With WC, we obtain for Ba2SrCaP2O (Immm) (remark: doubtful: it includes the strain energy of another functional's geometry) a ΔE_mix vs. I4/mmm Ba2Sr2P2O and I4/mmm Ba2Ca2P2O of 10.68 meV/atom.